When the gas-phase ion-pair formation e⁻ + Hf(OMe)4(PH3) → Hf(OMe)4⁻ + PH3⁺ + e⁻ is calculated with r²SCAN-D4//ωB97X-D3(BJ) (remark: not checked against measurements), the 0 K thermochemical threshold energy is 10.40 eV.